First-principles data

Heusler Co2FeGe(110) | r2SCAN meta-GGA | H2O adsorption energy ΔE_ads in the molecular state from r2SCAN -0.49 eV
Cu2 Ge3 Hf3(130) (Cmcm, orthorhombic) | r2SCAN meta-GGA | H2O adsorption energy ΔE_ads in the molecular state from r2SCAN -1.00 eV
Fe1 Ir4(121) (I4/m, tetragonal) | r2SCAN meta-GGA | H2O adsorption energy ΔE_ads in the molecular state from r2SCAN -0.58 eV
La1 Sn2(010) (Cmmm, orthorhombic) | r2SCAN meta-GGA | H2O adsorption energy ΔE_ads in the molecular state from r2SCAN -0.66 eV
In5 Te1(20-1) (Cm, monoclinic) | r2SCAN meta-GGA | H2O adsorption energy ΔE_ads in the molecular state from r2SCAN -0.23 eV
S10 Ta4 Ti1(001) (C2/m, monoclinic) | r2SCAN meta-GGA | H2O adsorption energy ΔE_ads in the molecular state from r2SCAN -0.10 eV
Co4 Fe3 Ge2(01-13) (P-3m1, trigonal) | r2SCAN meta-GGA | H2O adsorption energy ΔE_ads in the molecular state from r2SCAN -0.46 eV
Gd1 In1 Mg1(11-21) (P-62m, hexagonal) | r2SCAN meta-GGA | H2O adsorption energy ΔE_ads in the molecular state from r2SCAN -0.91 eV
Cu1 Rh3 Zn4(100) (I4/mmm, tetragonal) | r2SCAN meta-GGA | H2O adsorption energy ΔE_ads in the molecular state from r2SCAN -0.38 eV
Co1 Ga1 Hf1(11-21) (P-62m, hexagonal) | r2SCAN meta-GGA | H2O adsorption energy ΔE_ads in the molecular state from r2SCAN -1.13 eV
hcp Gd (P63/mmc), (0001) surface | r2SCAN meta-GGA | H2O adsorption energy ΔE_ads in the molecular state from r2SCAN -0.64 eV
Hf3Cu4 (I4/mmm), (110) surface | r2SCAN meta-GGA | H2O adsorption energy ΔE_ads in the molecular state from r2SCAN -1.15 eV